First-principles data

Formula; Symmetry; Case; Theory; Remark; Result
orthorhombic palladium monosilicide; #62; structure type MnP, b < a < c, shear plane (101), shear direction [010], all other σij = 0; PBEsol; not checked against measurements; engineering shear strain at peak shear stress 15.8 %
orthorhombic Ag3Sn; #59; Strukturbericht D0_a, b < c < a setting, shearing along [001] on (010), other stresses held at zero; r2SCAN; not checked against measurements; engineering shear strain at peak shear stress 10.5 %
cubic gallium antimonide; #216; under (110)[1-10] shear, all other stress components relaxed; RPBE; not checked against measurements; engineering shear strain at peak shear stress 28 %
tetragonal tantalum trialuminide; #139; tI8 D0₂₂, shear loading on (001) toward [110], all other stresses relaxed; RPBE; "not checked against measurements; in r2SCAN an instability sets in before the peak"; engineering shear strain at peak shear stress 24.5 %
hexagonal boron nitride; #194; layered hexagonal structure, (0001)[1-100] shear, other stresses relaxed; r2SCAN+rVV10; not checked against measurements; engineering shear strain at peak shear stress 8.8 %
tetragonal titanium trialuminide; #139; tI8 D0₂₂, shear loading on (001) toward [010], all other stresses relaxed; RPBE; not checked against measurements; engineering shear strain at peak shear stress 22.8 %
silicon; #227; periodically ordered alloy containing 1 Te_Si per 16 Si lattice sites, Si15Te (R3m), uncharged cell, pure shear stress on (111) along [11-2], other stresses zero; RPBE; "not checked against measurements; another distortion may set in much earlier; the structure may change to another form before the highest stress; the cell distorts with no load, and only one orientation of that was followed; a metastable form, as the cell has a lower one with no load; earlier instabilities weren't tested"; "engineering shear strain at peak shear stress 39.4 %; solute-induced relative change in the ideal shear strength (ISS) of the host -21.8 %"
cubic CuPd; #221; under (110)[1-11] shear, all other stress components relaxed; RPBE; "not checked against measurements; so low a stress is rough, and there may be a later peak; in r2SCAN an instability sets in before the peak"; engineering shear strain at peak shear stress 9.6 %
Cu3Sn; Pmmn; D0a structure, axes b < c < a, in shear on (010) along [100], other stresses relaxed; r2SCAN; not checked against measurements; engineering shear strain at peak shear stress 17.5 %
hexagonal titanium diboride; #191; AlB2-type, (10-10)[-12-10] shear, other stress components relaxed; RPBE; not checked against measurements; engineering shear strain at peak shear stress 28 %
cubic rhodium; #225; under (110)[1-10] shear, all other stress components relaxed; r2SCAN; "not checked against measurements; run without spin, though a magnetic state lies lower at the highest stress; in r2SCAN an instability sets in before the peak"; engineering shear strain at peak shear stress 22.5 %
tetragonal copper dialuminide; #140; C16 structure, (011)[11-1] shear, all other stress components relaxed; PBEsol; not checked against measurements; engineering shear strain at peak shear stress 22.8 %